Q: What does r2SCAN0 give for the (11$\bar{2}$0) face of ordered Hg$_{0.8}$Cd$_{0.2}$Se$_{0.2}$Te$_{0.8}$ (R3m, rhombohedral) (9.1 Å thick film)?
A: The calculated band gap is 2.17 eV.

Q: What does LDA give for the (001) face of CdAs (Pbca, orthorhombic) (8.2 Å thick film)?
A: The calculated band gap is 0.69 eV.